Computed values

InGaZnO4 (R3m) with Ce on 11.1% of the In sites (1.4×10²¹ cm⁻³), crystal with Ga and Zn in separate layers, periodic array of neutral dopants, at the undoped r2SCAN lattice, no spin-orbit coupling | TASK on r2SCAN geometries (remark: not checked against measurements; dopant states pin the Fermi level, so the carrier count is an estimate) | mean energy of the lowest majority-spin Ce f level in the conduction band (above the valence band edge) 3.44 eV | bottom of the lowest majority-spin Ce f level in the conduction band (above the valence band edge) 3.41 eV | top of the lowest majority-spin Ce f level in the conduction band (above the valence band edge) 3.52 eV | filling of the lowest majority-spin Ce f level in the conduction band 80 % | share on Ce of the lowest majority-spin Ce f level in the conduction band 96 %